DFT results

Formula	Symmetry	Case	Theory	Remark	Result
alpha-Si3N4	P31c	interstitial P	r2SCAN with HSE06 band edges	further charges may be stable	(0/−) defect level above the top of the valence band 3.51 eV; (0/−) defect level below the bottom of the conduction band 2.63 eV; (−/3−) defect level above the top of the valence band 4.92 eV; (−/3−) defect level below the bottom of the conduction band 1.21 eV
monoclinic HfO2	P21/c	Au on Hf's site	HSE06 hybrid DFT	-	(+/−) defect level above the top of the valence band 1.29 eV; (+/−) defect level below the bottom of the conduction band 4.43 eV; (−/2−) defect level above the top of the valence band 3.25 eV; (−/2−) defect level below the bottom of the conduction band 2.47 eV; (2−/3−) defect level above the top of the valence band 3.78 eV; (2−/3−) defect level below the bottom of the conduction band 1.94 eV
olivine-type magnesium thioaluminate	-	nitrogen dopant on a sulfur site (N_S), site 4c at 0.42 0.25 0.29	HSE06 hybrid DFT	further charges may be stable	(0/−) defect level above the top of the valence band 0.67 eV; (0/−) defect level below the bottom of the conduction band 3.39 eV
ordered Mg0.5Cd0.5Te	No. 26	terbium dopant on a cadmium site (Tb_Cd)	r2SCAN+rVV10 with HSE06 band edges	4f levels left out	(+/−) defect level above the top of the valence band 2.17 eV; (+/−) defect level below the bottom of the conduction band 0.24 eV